DFT results

rev-vdW-DF2 + harmonic transition-state theory run on outward diffusion of H at the ferromagnetic Co(0001) surface, the most weakly bound atom of an adsorbed layer of 14.7 H atoms/nm² (7 per cell), with the others left on the surface, from its most stable site 2.15 to 4.3 Å deep to that up to 2.15 Å deep, no tunneling (remark: not checked against measurements) finished: log₁₀[k(200 °C)/s⁻¹] = 6.2, log₁₀[k(300 °C)/s⁻¹] = 7.4, log₁₀[k(400 °C)/s⁻¹] = 8.2
BEEF-vdW + harmonic transition-state theory on rescaled rev-vdW-DF2 geometries and vibrations run on diffusion of subsurface F toward the Al-terminated Al3Ti(110) surface, least strongly bound atom of the F adlayer (5.7 nm⁻², 4 per cell), from its lowest-energy site within 2.15 Å below the surface to its lowest-energy adsorption site, other adatoms remaining on the surface (remark: not checked against measurements; a lower route may have been missed) finished: log₁₀[k(200 °C)/s⁻¹] = 0.1, log₁₀[k(300 °C)/s⁻¹] = 2.3, log₁₀[k(400 °C)/s⁻¹] = 3.8
transition-state theory on r2SCAN+rVV10 run on amorphous ZrO2, reaction Zr-O + HBr → Zr-Br + H-O of one molecule with one Zr-O bond, at one 2.18 Å bond picked as typical, with the attacked Zr bonded to 7 O, and the leaving O to 3 Zr at angles of 102° and 103° to the bond (remark: not checked against measurements; a learned potential made the glass; other bonds change too; may be several orders of magnitude too high; the search is unsure in glasses with a metal; the attacked bond doesn't fully break; no tunnelling or back reaction) finished: log10 of the first-order rate constant in s⁻¹ at 25 °C for a molecule adjacent to the bond = 10.3, log10 per-bond rate (s⁻¹, equilibrated with 1 bar of gas, 25 °C) = -68.2
transition-state theory on r2SCAN+rVV10 run on vitreous Nb2O5, reaction Nb-O + HF → Nb-F + H-O of one molecule with one Nb-O bond, one bond chosen as representative, 1.83 Å long, coordination 5 O at the attacked Nb and 2 Nb at the leaving O, angle at that O 136° (remark: not checked against measurements; a learned potential made the glass; other bonds change too; may be several orders of magnitude too high; the search is unsure in glasses with a metal; the attacked bond doesn't fully break; a higher saddle may lie on the way; no tunnelling or back reaction) finished: log10 of the first-order rate constant in s⁻¹ at 25 °C for a molecule adjacent to the bond = -2.0, log10 per-bond rate (s⁻¹, equilibrated with 1 bar of gas, 25 °C) = -2.0
transition-state theory on r2SCAN+rVV10 run on vitreous Si4O5N2, reaction Si-O + HBr → Si-Br + H-O of one molecule with one Si-O bond, attack on Si bonded to 3 O and 1 N, cleaving one typical 1.66 Å bond to O that bridges 2 Si at 93° (remark: not checked against measurements; a learned potential made the glass; may be several orders of magnitude too high; the attacked bond doesn't fully break; no tunnelling or back reaction) finished: log10 of the first-order rate constant in s⁻¹ at 25 °C for a molecule adjacent to the bond = 0.8, log10 per-bond rate (s⁻¹, equilibrated with 1 bar of gas, 25 °C) = -31.2
transition-state theory on r2SCAN+rVV10 run on vitreous Zr2Al2O7, reaction Zr-O + H2 → Zr-H + H-O of one molecule with one Zr-O bond, for cleavage of one 2.23 Å bond selected for a low transition-state energy, where the attacked Zr has 7 O neighbors and the departing O has 3 Zr neighbors, with angles of 87° and 146° to the bond at that O (remark: not checked against measurements; a learned potential made the glass; other bonds change too; the search is unsure in glasses with a metal; no tunnelling or back reaction) finished: log10 of the first-order rate constant in s⁻¹ at 400 °C for a molecule adjacent to the bond = 10.3, log10 per-bond rate (s⁻¹, equilibrated with 1 bar of gas, 400 °C) = -1.8, log10 of the first-order rate constant in s⁻¹ at 900 °C for a molecule adjacent to the bond = 11.3, log10 per-bond rate (s⁻¹, equilibrated with 1 bar of gas, 900 °C) = 1.6
transition-state theory on r2SCAN+rVV10 run on hydrogenated amorphous silicon carbide (SiC:H) with 42% H (modelled as Si40C44H60), reaction Si-Si + H2S → Si-SH + H-Si of one molecule with one Si-Si bond, at one 2.21 Å bond picked for a low transition state, with the attacked Si bonded to 1 H, 2 C and 1 Si, and the leaving Si to 3 C and 1 Si at angles of 88°, 100° and 115° to the bond (remark: not checked against measurements; the glass is a bond-switching model; other bonds change too; may be several orders of magnitude too high; the attacked bond doesn't fully break; no tunnelling or back reaction) finished: log10 of the first-order rate constant in s⁻¹ at 25 °C for a molecule adjacent to the bond = -3.9, log10 per-bond rate (s⁻¹, equilibrated with 1 bar of gas, 25 °C) = -13.9
RPBE + harmonic transition-state theory on rescaled rev-vdW-DF2 geometries and vibrations run on outward hopping of P atoms at the Ti5Si3(0001) surface with Si/Ti termination, 2.1 P/nm², most stable site at 2.15–4.3 Å depth → most stable site at depth ≤ 2.15 Å (remark: not checked against measurements) finished: log₁₀[k(200 °C)/s⁻¹] = -22.8, log₁₀[k(300 °C)/s⁻¹] = -16.5, log₁₀[k(400 °C)/s⁻¹] = -12.1
r2SCAN+rVV10 + harmonic transition-state theory on rescaled rev-vdW-DF2 geometries and vibrations run on outward diffusion of O at the Al/Ru-terminated RuAl(110) surface, 1.3 O atoms/nm², from its most stable site up to 2.15 Å deep to that on the surface (remark: not checked against measurements; the slab may have a lower magnetic state; almost no barrier, so only a formal rate) finished: log₁₀[k(200 °C)/s⁻¹] = 12.6, log₁₀[k(300 °C)/s⁻¹] = 12.6, log₁₀[k(400 °C)/s⁻¹] = 12.7
RPBE + harmonic transition-state theory on rescaled rev-vdW-DF2 geometries and vibrations run on outward diffusion of H at the stepped Rh(211) surface, 1.4 H atoms/nm², from its most stable site up to 2.15 Å deep to that on the surface, no tunneling (remark: the same calculation in rev-vdW-DF2 missed its lab check) finished: log₁₀[k(200 °C)/s⁻¹] = 11.6, log₁₀[k(300 °C)/s⁻¹] = 11.8, log₁₀[k(400 °C)/s⁻¹] = 12.0
rev-vdW-DF2 + harmonic transition-state theory run on inward transport of atomic carbon at the ScSi (010) facet terminated by scandium, in the c < a < b setting, C at 1.7 atoms/nm², going from its most stable surface site to its most stable site up to 2.15 Å beneath the surface (remark: not checked against measurements; run without spin, though it may be magnetic) finished: log₁₀[k(200 °C)/s⁻¹] = 5.1, log₁₀[k(300 °C)/s⁻¹] = 6.4, log₁₀[k(400 °C)/s⁻¹] = 7.4
r2SCAN+rVV10 + harmonic transition-state theory on rescaled rev-vdW-DF2 geometries and vibrations run on outward N diffusion at the Si/Ti-terminated (131) facet of C54-TiSi2, axes a < b < c, the most weakly bound atom of an adsorbed layer of 5.4 N atoms/nm² (4 per cell), with the others left on the surface, from its most stable site 2.15 to 4.3 Å deep to that up to 2.15 Å deep (remark: not checked against measurements) finished: log₁₀[k(200 °C)/s⁻¹] = -1.6, log₁₀[k(300 °C)/s⁻¹] = 1.0, log₁₀[k(400 °C)/s⁻¹] = 2.8
transition-state theory on r2SCAN+rVV10 run on vitreous GeS2, reaction S-S + NH3 → S-NH2 + H-S of one molecule with one S-S bond, at one 2.05 Å bond picked for a low transition state and for a low product, with the attacked S bonded to 1 S and 1 Ge, and the leaving S to 1 S and 1 Ge at an angle of 104° to the bond (remark: not checked against measurements; a learned potential made the glass; other bonds change too; may be several orders of magnitude too high; includes the molecule's move from another atom, where it may react more easily; no tunnelling or back reaction) finished: log10 of the first-order rate constant in s⁻¹ at 25 °C for a molecule adjacent to the bond = -19.9
transition-state theory on r2SCAN+rVV10 run on amorphous SiO2 with one OH group per six Si atoms (Si36O75H6 model), reaction Si-O + CH3OH → Si-OCH3 + H-O of one molecule with one Si-O bond, one bond chosen as representative, 1.61 Å long, coordination 4 O at the attacked Si and 2 Si at the leaving O, angle at that O 156° (remark: not checked against measurements; the glass is a bond-switching model; may be several orders of magnitude too high; no tunnelling or back reaction) finished: log10 of the first-order rate constant in s⁻¹ at 25 °C for a molecule adjacent to the bond = -19.6, log10 per-bond rate (s⁻¹, equilibrated with 1 bar of gas, 25 °C) = -21.1
BEEF-vdW + harmonic transition-state theory on rescaled rev-vdW-DF2 geometries and vibrations run on subsurface C migration toward the (0001) surface of Ti, 1.9 C/nm², most stable site at 2.15–4.3 Å depth → most stable site at depth ≤ 2.15 Å (remark: the same calculation in rev-vdW-DF2 missed its lab check; magnetic, but relaxed without spin; a whole plane shifted sideways, so it may depend on the slab's size) finished: log₁₀[k(200 °C)/s⁻¹] = -4.8, log₁₀[k(300 °C)/s⁻¹] = -1.7, log₁₀[k(400 °C)/s⁻¹] = 0.5
r2SCAN+rVV10 + harmonic transition-state theory on rescaled rev-vdW-DF2 geometries and vibrations run on outward diffusion of S at the Si-terminated MnP-type RhSi(011) surface, axes b < a < c, 1.3 S atoms/nm², from its most stable site 2.15 to 4.3 Å deep to that up to 2.15 Å deep (remark: not checked against measurements; a whole plane shifted sideways, so it may depend on the slab's size; a lower route may have been missed; rough, as the saddle is mainly a motion of other atoms; the saddle leads to a state with a displaced host atom) finished: log₁₀[k(200 °C)/s⁻¹] = -5.7, log₁₀[k(300 °C)/s⁻¹] = -2.4, log₁₀[k(400 °C)/s⁻¹] = -0.1